We ran GGA-PBEsol on BaCuGe3 in Fmm2, orthorhombic and found that its density of electronic states g(E) within roughly 0.4 eV on either side of the Fermi level is 0.246 states/eV per atom, its shear modulus (VRH average) is 43.40 GPa, its Hill Young's modulus EH is 107.9 GPa, its Hill-averaged Poisson ratio is 0.243, its speed of sound (longitudinal, polycrystalline) is 4.342 km/s and its polycrystalline transverse sound velocity is 2.528 km/s.

We ran HSE on Zn substituting for Ag in SrAg2Al3 in P6/mmm (1 in 12) (remark: doubtful) and found that its density of electronic states g(E) within roughly 0.4 eV on either side of the Fermi level is 0.219 states/eV per atom.

We ran GAM on strontium on the calcium site (14-fold site) in Ca5As3 in P63/mcm, hexagonal (sublattice concentration 1/20) and found that its density of electronic states g(E) within roughly 0.4 eV on either side of the Fermi level is 0.276 states/eV per atom.

When Cd substituting for Cu in CsUCuS3 in Cmcm (16.7% Cd) is calculated with GGA-PBEsol, the density of electronic states g(E) within roughly 0.4 eV on either side of the Fermi level is 0.997 states/eV per atom, the spin polarisation of the electronic states near the Fermi level is 97.22 %, the total magnetization of the cell is 13 μ_B and the maximum site-projected spin moment is 1.891 μ_B.

We ran GGA-PBEsol on NiCu2Zn3 in P-3m1, trigonal and found that its density of electronic states g(E) within roughly 0.4 eV on either side of the Fermi level is 0.349 states/eV per atom.

We ran vdW-DF3-opt2 on bromine on the selenium site (next to 3 Mo and 1 Y) in YMo6Se8 in R-3, rhombohedral (sublattice concentration 1/16) and found that its density of electronic states g(E) within roughly 0.4 eV on either side of the Fermi level is 0.277 states/eV per atom.

When germanium on the gallium site (site 2 of 3) in Ca2Au3Ga4Al in C222, orthorhombic (sublattice concentration 1/12) is calculated with AM05, the density of electronic states g(E) within roughly 0.4 eV on either side of the Fermi level is 0.389 states/eV per atom.

When LaRhPF in P4/nmm, tetragonal is calculated with HSE, the density of electronic states g(E) within roughly 0.4 eV on either side of the Fermi level is 0.268 states/eV per atom.